formula & symmetry & case & method & remark & result \\
\hline
SrHI (strontium hydride iodide) & - & iodine-site sulfur in a sheet, 1 of 8 replaced & PBEsol & - & net μ$_{spin}$ per cell 1 Bohr magnetons \\
Zr$_{2}$Co$_{2}$Al & P4/mbm & - & LDA & - & DOS within ~0.4 eV of E$_{F}$ 0.977 states/eV per atom \\
MgW$_{4}$Ir$_{5}$ & P4/mmm & - & HSE06 & doubtful: it includes the strain energy of another functional's geometry & E$_{form}$ -0.34 eV per atom \\
B-type scandium(III) oxide & - & scandium-site gold (site 2 of 3), 1 of 12 replaced & PBEsol & - & energy of substitution 9.28 eV \\